DFT results

[LAK with a full core hole on r2SCAN geometries] reduced-density amorphous InGaZnO4 (ρ = 5.53 g cm⁻³), O atom (neighbours Ga at 1.83 Å (which has 4 O), Zn at 2.05 Å (5 O), Zn at 2.20 Å (5 O), In at 2.27 Å (6 O); 3.55 Å from the defect) at an O vacancy (charge +2; the missing O was bonded to 1 In, 2 Ga and 1 Zn; nearest metals In at 2.4 Å, Ga at 2.5 Å, Zn at 2.5 Å, Ga at 2.7 Å and Ga at 3.3 Å), broadening = 1 eV, energy calibrated to expt. ZnO peak (remark: not checked against measurements; a learned potential made the glass): peak cross-section of the O K-edge absorption (1st of 5 peaks) = 1.07 Mb, peak cross-section of the O K-edge absorption (2nd of 5 peaks) = 0.73 Mb, peak cross-section of the O K-edge absorption (3rd of 5 peaks) = 0.53 Mb, peak cross-section of the O K-edge absorption (4th of 5 peaks) = 0.54 Mb, peak cross-section of the O K-edge absorption (5th of 5 peaks) = 0.49 Mb
[r2SCAN+rVV10//rev-vdW-DF2] Al(CH3CH(CH2)CH3)(acac) adsorbed on Al/Sc-terminated Al3Sc(111), acac: acetylacetonate (remark: the same calculation in rev-vdW-DF2 missed its lab check): formation energy (against Al(s), CH4(g), H2O(g) and H2(g)) = 5.46 eV
[r2SCAN with HSE06 band edges] CuAu-ordered Ga0.5Al0.5As, B(i), atomically ordered alloy (remark: a lower state may be missing; a further charge may be stable): highest stable charge = 1 e, lowest stable charge = -1 e
[r2SCAN + one-dimensional multiphonon theory with HSE06 coupling] beta-silicon nitride [P63/m], Hg(Si), total magnetization (μB): 1 for q = -3, 0 for q = -4 (remark: it has rearranged away from the named sites; one charge is never the lowest (negative U); an unsure charge correction; other routes probably dominate; the repulsion is overstated; such values missed their lab check badly, and real capture can be far faster): direct multiphonon capture cross-section at 300 K (electron capture at charge -3) = 3.6e-24 cm²
[ωB97M-V//r2SCAN+rVV10] Si0.5Ge0.5(100)-(2×1) with the dangling bond of each dimer atom saturated by one H, reaction Ru(tmm)(CO)3 → Ru(tmm)(CO)2* + CO (Ru(tmm)(CO)3 = tricarbonyl(trimethylenemethane)ruthenium), supercell area of 1.22 nm² (remark: r2SCAN+rVV10 missed its lab check on barriers; one random arrangement of the alloy): activation barrier (from the adsorbed state) = 1.66 eV, transition-state energy (relative to the separated reactants) = 1.14 eV
[PBE0-D3(BJ)//ωB97X-D3(BJ)] the gas-phase dissociative electron attachment e⁻ + B(SMe)3 → B(SMe)2⁻ + SMe (remark: not checked against measurements): thermochemical threshold energy at 0 K = 3.29 eV
[RPBE-D3//r2SCAN+rVV10] adsorbed atomic O on (2×1) Ge(100) in which every dimer has one SH at one end and one H at the other, the SH ends all on the same side of the row, surface concentration 0.78E14 cm-2 (remark: not checked against measurements; a bond of the surface opens): adsorption energy (negative if bound) = -5.16 eV, adsorption energy (against half a free O2 molecule) = -2.27 eV
[PBE0-D3(BJ)//ωB97X-D3(BJ)] gas-phase reaction e + PtS → Pt⁺ + S + 2e (remark: not checked against measurements; includes a large, rough spin-orbit shift): thermochemical threshold energy at 0 K = 13.01 eV
[ωB97M-V//ωB97X-D3(BJ)] the gas-phase dissociative ionization e⁻ + Cu(hfac) → Cu⁺ + hfac + 2 e⁻, hfac: hexafluoroacetylacetonato (remark: not checked against measurements): thermochemical threshold energy at 0 K = 11.47 eV
[RPBE//r2SCAN+rVV10] hydroxylated anatase-phase TiO2(001), 4.7 terminal OH per nm², after adsorbing 1.6 HF per nm², removal of one surface atom as H2O(g), cell area 1.28 nm² (remark: not checked against measurements; a rebuilt layer, which a real surface needn't reach; an upper bound): removal energy (at the easiest site found, with any ligands taken from the surface) = 0.40 eV
[ωB97M-V//ωB97X-D3(BJ)] the gas-phase dissociative electron attachment e⁻ + GeCl(OH)2 → GeCl(OH)⁻ + OH (remark: not checked against measurements): thermochemical threshold energy at 0 K = 1.26 eV
[r2SCAN with HSE06 band edges + a polaron self-interaction correction] ordered Ga0.125Al0.875N [Cm], Be(Ga), ordered alloy, under the most favorable growth conditions for the defect, Δμ_Be = -1.33 eV and Δμ_Ga = -0.27 eV relative to the elemental phases (remark: not checked against measurements): formation energy with Fermi level at valence band top (charge 0) = 2.37 eV
[r2SCAN+rVV10] unsaturated bond on a Ga atom bonded to three N atoms, close to the interface of Al2SiO5 on GaN(0001), 0.9 Å into the GaN from interface 1, the Ga face, (0001), of GaN against Al2SiO5, total charge 0, reaction: Ga• + H2 → Ga-H + H (remark: one path at one site in one model; the end was held apart, and is no minimum; the released atom ends up bonded, not free; not checked against measurements): energy of the final state relative to the neutral dangling bond alone and H2 in the gas = 1.34 eV
[transition-state theory on r2SCAN+rVV10] a-HfO2 surface covered with fluorine at 6.7 atoms/nm², reaction BuSH → SBu* + H* (by S-H scission; BuSH = butanethiol), supercell area 1.19 nm², p_gas = 10 Pa (remark: this method missed its lab check on sticking probabilities; includes a rearrangement of the surface; one patch of a glass that a learned potential made; the product can fall back, so it assumes a further step that takes 1 s; the slab has a lower form; with estimated vibrations): log10 of the net rate per site in s⁻¹, ignoring competing reactions (150 °C) = -10.6, log10 of the net rate per site in s⁻¹, ignoring competing reactions (250 °C) = -10.0, log10 of the net rate per site in s⁻¹, ignoring competing reactions (350 °C) = -10.6, log10 of the net rate per site in s⁻¹, ignoring competing reactions (450 °C) = -11.1
[ωB97M-V//ωB97X-D3(BJ)] the gas-phase ligand exchange BCl3 + AlH3 → BHCl2 + AlH2Cl (remark: not checked against measurements): reaction enthalpy at 298 K = -89.5 kJ/mol, Gibbs energy of reaction at 100 °C and 1 bar = -98.5 kJ/mol, Gibbs energy of reaction at 200 °C and 1 bar = -100.8 kJ/mol, Gibbs energy of reaction at 300 °C and 1 bar = -103.0 kJ/mol, Gibbs energy of reaction at 400 °C and 1 bar = -105.2 kJ/mol
[r2SCAN+rVV10] one Mo atom on free-standing monolayer 1H-MoS2 with one S vacancy in the upper face, at 6% biaxial tension, at the transition state for passing through: height above the sheet's mid-plane = -0.59 Å, Bader charge of Mo = 0.85 e, Hirshfeld moment of Mo = 0.13 μB, net spin moment = 0 μB, shortest Mo-S distance = 2.40 Å, shortest Mo-Mo distance = 2.42 Å
[DFT-r2SCAN] aluminum nitride [P63mc], threading edge dislocation (TED), b = 1/3⟨11-20⟩, line direction [0001], slip plane (1-100), lowest-energy core found, dislocation dipole with 16 Å core separation (remark: not checked against measurements): line energy (core and elastic parts, mean of two unlike cores) = 2.706 eV/Å, prelogarithmic elastic factor = 0.867 eV/Å, excess volume per unit length (mean of two unlike cores) = 1.1 Å³/Å
[r2SCAN+rVV10] In/Ta co-substituted Pca2₁ HfO2 (In on 3.12% of cation sites, Ta on 3.12% of cation sites), cell and ions relaxed to zero stress, single Hf30InTaO64 SQS cell (remark: not checked against measurements): mean optical permittivity = 4.76
[LAK on r2SCAN geometries] amorphous In-Ga-O with In:Ga = 1:2, O atom (bonded to 2 In and 1 Ga; 2.41 Å from the defect) at interstitial H (charge -1; as a hydroxyl; nearest metals In at 2.4 Å, In at 2.7 Å, In at 2.7 Å, In at 2.8 Å and In at 3.0 Å) (remark: such values missed their lab check; a learned potential made the glass; it may ionize in a larger cell; metals trap two of the electrons, and in HSE06 such forms are almost never as stable as charge +1; includes a lasting rearrangement of the glass): quadrupole coupling C_Q of ¹⁷O = 5.09 MHz
[optB88-vdW//r2SCAN+rVV10] clean TiN(100) surface, reaction Ru(EtCp)(dmpd) → Ru(dmpd)* + EtCp* (Ru(EtCp)(dmpd) = (2,4-dimethylpentadienyl)(ethylcyclopentadienyl)ruthenium) at a full inhibitor layer of 3-hexyne (bound by hexyne → C6H9* + ½ H2; 2.8 per nm²), supercell area of 1.78 nm² (remark: not checked against measurements; a surface atom is drawn up, over an unknown barrier; from a constrained structure, not a true saddle): transition-state energy (relative to the separated reactants) = 4.19 eV, activation barrier (from the adsorbed state) = 5.23 eV, shift of the transition-state energy by the inhibitor (inhibited less uninhibited surface, each at its best site) = 4.00 eV
[transition-state theory on r2SCAN+rVV10] (110) face of molybdenum with a half monolayer of atomic oxygen adsorbed in threefold hollow positions (2×1 periodicity), reaction H2 → H* + H* (on the surface's metal atoms), supercell area 1.12 nm², p_gas = 10 Pa (remark: this method missed its lab check on barriers): log10 of the reverse rate constant in s⁻¹ (250 °C) = 5.3, log10 of the reaction probability per collision (250 °C) = -1.5
[harmonic transition-state theory on optB88-vdW//rev-vdW-DF2] reaction Zr(N(CH3)2)2* → Zr(CH3NCH2)(N(CH3)2)* + H* on Si-terminated ZrSi2(021) (axes c < a < b) (remark: the same calculation in rev-vdW-DF2 missed its lab check on barriers; the barrier may be too low, as DFT didn't follow the whole path): log10 of the forward rate constant in s⁻¹ (200 °C) = 2.9, log10 of the forward rate constant in s⁻¹ (300 °C) = 4.6, log10 of the forward rate constant in s⁻¹ (400 °C) = 5.8, log10 of the backward rate constant in s⁻¹ (300 °C, per site at unit coverages) = 2.4
[scalar-relativistic LDA] single gas-phase pair of neutral Cd and Xe atoms, zero of energy at infinitely separated atoms, lowest electronic state obtained (remark: not checked against measurements): interaction energy (0.8 Å apart) = 728.9 eV, interaction energy (0.9 Å apart) = 465.1 eV, interaction energy (1 Å apart) = 295.3 eV, interaction energy (1.1 Å apart) = 189.3 eV, interaction energy (1.2 Å apart) = 123.5 eV, interaction energy (1.3 Å apart) = 82.24 eV
[B2GP-PLYP-D3(BJ)//ωB97X-D3(BJ)] the gas-phase dissociative ionization e⁻ + WCl5(SMe) → WCl5⁺ + SMe + 2 e⁻ (remark: not checked against measurements): thermochemical threshold energy at 0 K = 10.17 eV
[transition-state theory on ωB97M(2)//PBE0-D3(BJ)] gas-phase reaction HfCl3(NEt2) → HfCl3(NHEt) + C2H4 (remark: not checked against measurements): log10 of the high-pressure rate constant in s⁻¹ (200 °C) = -23.1, log10 of the high-pressure rate constant in s⁻¹ (300 °C) = -16.7, log10 of the high-pressure rate constant in s⁻¹ (400 °C) = -12.2
[CCSD(T)//ωB97X-D3(BJ)] loss of Br⁻ from GeF3Br on gas-phase electron attachment to leave neutral GeF3 (remark: not checked against measurements): thermochemical threshold energy at 0 K = 0.20 eV
[r2SCAN + harmonic transition-state theory] near-interface oxygen vacancy in a-HfO2/a-In2O3, 1.3 Å into the amorphous In2O3 from interface 1, total charge +2, reaction: H in the O vacancy + H on a nearby anion → the vacancy + H2 (remark: one path at one site in one model; the reactants have a lower arrangement; only H's modes are counted; no tunnelling; not checked against measurements): kinetic isotope effect on the forward rate, hydrogen over deuterium (at 125 °C) = 3.5, kinetic isotope effect on the forward rate, hydrogen over deuterium (at 400 °C) = 2.3
[scalar-relativistic LDA] single gas-phase pair of neutral Se and Os atoms, zero of energy at infinitely separated atoms, lowest electronic state obtained (remark: not checked against measurements; lacks spin-orbit coupling, which matters here): interaction energy (1.8 Å apart) = -2.333 eV, interaction energy (2 Å apart) = -4.758 eV
[ωB97M(2)//PBE0-D3(BJ)] gas-phase reaction Si(OtBu)4 + H2O → Si(OH)(OtBu)3 + tBuOH (remark: not checked against measurements): reaction enthalpy at 298 K = 9.0 kJ/mol
[rev-vdW-DF2] clean alpha-Al2O3 (0001), band of the symmetric Si-C stretch of CH3 bonded to Si (mixed with the motion of the slab's own bonds; one mode per cell) at the reacting site after the step SiMe3(NMe2) → SiMe3* + NMe2*, simulation cell of 1.4 nm² (remark: such values missed their lab check in r2SCAN+rVV10; the product may have lower forms): harmonic wavenumber = 641 cm-1
[DFT-r2SCAN] amorphous multicomponent oxide with In, Ga and Zn cations in a mole ratio of 2:1:2, O atom (bonded to 3 In and 1 Zn; 2.83 Å from the defect) at an O vacancy holding two H (charge 0; as two H on metals; the missing O was bonded to 2 In, 1 Ga and 1 Zn; nearest metals Zn at 1.9 Å, In at 2.2 Å, Ga at 2.3 Å, In at 2.6 Å and Zn at 3.1 Å) (remark: not checked against measurements; a learned potential made the glass; includes a lasting rearrangement of the glass; with the core hole its sign may differ): initial-state O 1s binding-energy shift (relative to its element's mean in the defect-free film) = 0.37 eV, initial-state O 1s binding-energy shift (relative to the same atom without the defect) = 0.21 eV
[RPBE//rev-vdW-DF2] the reaction Al(N(CH3)2)Cl* → Al(N(CH3)2)* + Cl* on Al-terminated RuAl(100) (remark: this method puts whole depositions too far uphill): reaction energy (each species adsorbed separately) = 0.15 eV